r²SCAN run on Au1 Ba6 N1 Pt2 (R3) finished: electrons per atom (filled shells, N 2p) = 4.7, band centre from the Fermi level (filled shells, N 2p) = -1.66 eV
r²SCAN run on C1 N2 O1 Zr6 (R3) finished: electrons per atom (filled shells, Zr 4d) = 2.8, band centre from the Fermi level (filled shells, Zr 4d) = -2.33 eV, electrons per atom (filled shells, C 2p) = 3.2, band centre from the Fermi level (filled shells, C 2p) = -3.22 eV, electrons per atom (filled shells, O 2p) = 4.9, band centre from the Fermi level (filled shells, O 2p) = -6.71 eV